DFT results

AlMn4Nb [F-43m] was studied in r2SCAN, where its volume dependence of the magnetic moment, ∂ln m/∂ln V equals 2.44 and its bulk modulus (K) equals 113 GPa. AgBaF4 [C2/c] was studied in r2SCAN, where its average Bader volume per Ag atom equals 16.2 Å3, its average Bader volume per Ba atom equals 23.8 Å3 and its average Bader volume per F atom equals 14.5 Å3.